DFT results

Formula; Space group; Method; Result
monoclinic Mg₃Ga₈; C2/m; r²SCAN; resistivity times mean free path along worst axis 11.9 ×10⁻¹⁶ Ω m²
triclinic K₂MnSnCl₆; P1̄; r2SCAN+U+rVV10; "nearest neighbours (Mn–Cl) 2.53 Å; nearest neighbours (Sn–Cl) 2.80 Å; nearest neighbours (K–Cl) 3.10 Å"
monoclinic Na₂Ni₂MnO₆; C2/m; r2SCAN+U; volume 10.6 Å³/atom
rhombohedral Li₃PaU₃S₈; R3̄m; r²SCAN; "magnetisation 0.34 T; spin polarisation at Fermi level 100 %"
monoclinic Y₆RhP₂Se₃; C2/m; r²SCAN; "mean Bader basin volume (Y) 15.6 Å³; mean Bader basin volume (Rh) 32.3 Å³; mean Bader basin volume (P) 30.6 Å³; mean Bader basin volume (Se) 32.3 Å³"
Si; Pbam; r2SCAN shifted to the HSE06 gap; "calculated onset above band gap 0.64 eV; onset of direct absorption at 10 per μm 2.80 eV; direct absorption at 589 nm 0.78 per μm; efficiency of an ideal solar cell 0.5 μm thick by direct absorption 15.2 %"
orthorhombic Cs₂BeCrSe₄; Fddd; r2SCAN+rVV10; "electron density of states mass 4.0 m_e; effective density of conduction states at 300 K 2e+20 per cm³; distance to the next conduction band of its spin 0.00 eV; distance to the conduction bottom of the other spin 1.09 eV; hole mass 3.3 m_e; hole density of states mass 3.0 m_e"
tetragonal VNi₅Ga₄; P4/mmm; r²SCAN; "permittivity at 633 nm (ε1) -1.6; permittivity at 633 nm (ε2) 15"